We ran PBEsol on LiIBr2 [R-3m] and found that its average volume per atom is 30.3 Å³ per atom.

We ran LDA on CaRbCsCl$_{4}$ [I4mm] (-2.4% (001) biaxial strain) and found that its average volume per atom is 30.1 Å³ per atom.

We ran r2SCAN on AgNi$_{2}$Co [R-3m] and found that its average volume per atom is 12.3 Å³ per atom.

We ran HSE06 on ZrGaCN [R3m] and found that its average volume per atom is 12.9 Å³ per atom.